[r2SCAN+U] TmCrTeO6 (space group P-31c, No. 163), at 300 K: frequency at 50% cumulative lattice thermal conductivity = 70 1/cm, frequency at 90% cumulative lattice thermal conductivity = 203 1/cm
[r²SCAN] KYO2 (space group R-3m, No. 166): high-frequency dielectric constant = 3.34, lattice contribution to the permittivity ε_latt = 9.80, refractive index = 1.83, optical birefringence = 0.135, below-gap reflectance = 0.086, electronic polarizability = 6.70 Å³ per formula unit
[r2SCAN+rVV10] Hg2CdS3 (space group Cmc21, No. 36): minimum cadmium–sulfur bond distance d_min = 2.53 Å, minimum mercury–sulfur bond distance d_min = 2.55 Å
[HSE06 + SOC] La5GaTe8 (space group I-4, No. 82), conduction-band electrons: maximum power factor per unit relaxation time (PF/τ) at 300 K = 7.8 ×10¹⁰ W/(m K² s), maximum power factor per unit relaxation time (PF/τ) at 600 K = 24 ×10¹⁰ W/(m K² s), maximum power factor per unit relaxation time (PF/τ) at 900 K = 40 ×10¹⁰ W/(m K² s)